Computed values

* ordered HfS<sub>1.5</sub>Se<sub>0.5</sub> in P3m1, trigonal, +1.12% shear strain between [0001] and [11-20]: DFT-HSE06 calculated band gap 1.26 eV
* B2 HfRu: RPBE calculated band gap 0.00 eV
* CLi in Immm, orthorhombic, -0.75% biaxial strain in the (100) plane: DFT-PBEsol calculated band gap 3.18 eV
* ordered In<sub>0.5</sub>Ga<sub>0.5</sub>P in P3m1, trigonal, +2.4% biaxial strain in the (0001) plane: HSE06@PBE calculated band gap 1.13 eV; vs experiment: unstrained In0.5Ga0.5P (phase not stated): band gap 1.8 eV